First-principles data

| crystal | space group | system | functional | remark | result |
|---|---|---|---|---|---|
| T-phase (P42/nmc) Hf0.5Zr0.5O2 (001) film with 4 layers of metal ions and vacuum on both sides | - | indexed on a 3.6 × 3.6 × 5.2 Å cell, Hf and Zr in alternate planes, with 2 × (O replaced by 2 F) on each face per 26 Å² cell | r²SCAN on r²SCAN+rVV10 geometries | not checked against measurements; the film left that phase as it relaxed, and what it became depends on the search; the bare film is only metastable | energy of the exchange reaction between the bare film and HF, evolving H2O, per O replaced by 2 F (negative if exothermic) -2.355 eV |
| Al | Fm-3m | dissolved Ir | DFT (r2SCAN) | this method missed its lab check on differences between solutes | equilibrium activation energy for diffusion by the vacancy mechanism, relative to its most stable site 2.45 eV |
| zinc-blende ZnS | - | migration of the Al_Zn–V_Zn pair, path: the lowest for long-range travel, charge -1 | DFT (r2SCAN) | not checked against measurements | activation energy for migration under hydrostatic strain, volume change -1.5% 1.473 eV; activation energy for migration under hydrostatic strain, volume change +1.5% 1.540 eV; migration energy at -2% biaxial strain in the (001) plane for the most favorable orientation 1.316 eV; diffusion barrier for the most favourable orientation under uniaxial [110] loading, strain -1% 1.442 eV; diffusion barrier for the most favourable orientation under uniaxial [110] loading, strain +1% 1.487 eV |
| CuCl bulk phase | F-43m | etch reaction CuCl(s) + THF(g) → CuCl(THF)(g) | rev-vdW-DF2//r²SCAN+rVV10 | only r2SCAN+rVV10 has a lab check's verdict | energy of the overall reaction per atom removed 0.76 eV |
| SiH3OC(CH3)(CHC(CH3)(O)) adsorbed on Ni/Si-terminated NiSi(010) (axes b < a < c) | - | - | detailed balance with unit sticking on optB88-vdW//rev-vdW-DF2 | the same calculation in rev-vdW-DF2 missed its lab check on binding energies; a lower, chelated state may have been missed | log10 of the desorption rate constant in s⁻¹ at 200 °C -10.0; log10 of the desorption rate constant in s⁻¹ at 300 °C -4.5; log10 of the desorption rate constant in s⁻¹ at 400 °C -0.6 |
| isolated Si atom on unsupported graphene with a DV defect | - | - | HSE06-D3(BJ) on r²SCAN+rVV10 geometries | r2SCAN+rVV10 missed the one such barrier measured; partly strain, at r2SCAN+rVV10's lattice constant | ETS for crossing the sheet vs an adatom on the pristine sheet -1.98 eV |
| NiAl | Pm-3m, cubic | atomic oxygen adsorbed on the (110) surface, unreconstructed, with the step along [1-11], on the vicinal (5 4 -1) surface with terraces 10.5 Å wide, one O per 9.9 Å of step, with O in the terrace's middle, bonded to 2 Al of the terrace and 1 Ni of the terrace | DFT (PBEsol) | not checked against measurements | energy relative to the most stable terrace site 0.03 eV |
| tetragonal (P42/nmc) Hf0.5Zr0.5O2 with Li on 6.25% of the cation sites and compensating vacancies on 4.69% of the O sites | - | stress-free, one quasi-random Hf15Zr15Li2O61 cell | hybrid DFT (HSE06) | not checked against measurements; the tetragonal cell is distorted, and is tetragonal only on average; the cell is held, and may deform if free; nearer to cubic than to tetragonal | ε∞ (mean) 4.41 |